First-principles data

Within transition-state theory on r2SCAN+rVV10, the reaction [C2H5S]* + Hf(NMe2)4 → NMe2* + [C2H5S]Hf(NMe2)3 (Hf(NMe2)4 = tetrakis(dimethylamido)hafnium) at a full inhibitor layer of diethyl sulfide (bound by Et2S → C2H5S* + C2H5*; 2.5 per nm²) on Ru(0001) (clean surface) (1.57 nm² supercell, gas pressure 10 Pa) (remark: not checked against measurements; no saddle was found; the products lie above the transition state; with estimated vibrations) is found to have a common logarithm of the net per-site reaction rate in s⁻¹ at 150 °C, competition from other reactions ignored of -21.8, a common logarithm of the net per-site reaction rate in s⁻¹ at 250 °C, competition from other reactions ignored of -17.1 and a common logarithm of the net per-site reaction rate in s⁻¹ at 350 °C, competition from other reactions ignored of -13.9. Within transition-state theory on optB88-vdW//r2SCAN+rVV10, the reaction N-H* + MoO2Cl2 → N-MoO2Cl* + HCl at a full inhibitor layer of butyltrihydroxysilane (bound by Si(nBu)(OH)3 + NH2* → SiC4H11O3* + NH3; 3.4 per nm²) on amorphous Si3N4 with 4.3 NH2 and 4.3 NH per nm² (1.16 nm² cell, gas at 10 Pa) (remark: not checked against measurements; an unconfirmed saddle; its edge-sharing tetrahedra may be unusually reactive; one patch of a glass that a learned potential made; other bonds change too; the separated products may be too high; the slab has a lower form; with estimated vibrations) is found to have a common logarithm of the net per-site reaction rate in s⁻¹ at 250 °C, competition from other reactions ignored of -16.8, a common logarithm of the net per-site reaction rate in s⁻¹ at 400 °C, competition from other reactions ignored of -13.3 and a common logarithm of the net per-site reaction rate in s⁻¹ at 550 °C, competition from other reactions ignored of -11.0. The reaction HfCl4 → HfCl3* + Cl* on amorphous SiO<sub>2</sub> surface with a Si-CH<sub>3</sub> density of 4.1 nm⁻² (1.45 nm² supercell, gas pressure 10 Pa) was studied in transition-state theory on r2SCAN+rVV10 (remark: this method missed its lab check on sticking probabilities; an unconfirmed saddle; may include the release of crowding strain; one patch of a glass that a learned potential made; the slab may have a lower form; with estimated vibrations), where its common logarithm of the net per-site reaction rate in s⁻¹ at 150 °C, competition from other reactions ignored equals -13.0, its common logarithm of the net per-site reaction rate in s⁻¹ at 250 °C, competition from other reactions ignored equals -10.5, its common logarithm of the net per-site reaction rate in s⁻¹ at 350 °C, competition from other reactions ignored equals -8.7 and its common logarithm of the net per-site reaction rate in s⁻¹ at 450 °C, competition from other reactions ignored equals -7.4. The reaction Ti(NMe2)4 → Ti(NMe2)3* + NMe2* (Ti(NMe2)4 = tetrakis(dimethylamido)titanium) on amorphous TiO<sub>2</sub> surface with an OH density of 4.1 nm⁻² (1.46 nm² supercell, gas pressure 10 Pa) was studied in transition-state theory on optB88-vdW//r2SCAN+rVV10 (remark: r2SCAN+rVV10 missed its lab check on sticking probabilities; a higher saddle may lie on the way; one patch of a glass that a learned potential made; the product can fall back, so it assumes a further step that takes 1 s; with estimated vibrations), where its common logarithm of the net per-site reaction rate in s⁻¹ at 150 °C, competition from other reactions ignored equals 2.3, its common logarithm of the net per-site reaction rate in s⁻¹ at 250 °C, competition from other reactions ignored equals -1.9, its common logarithm of the net per-site reaction rate in s⁻¹ at 350 °C, competition from other reactions ignored equals -4.9 and its common logarithm of the net per-site reaction rate in s⁻¹ at 450 °C, competition from other reactions ignored equals -7.0.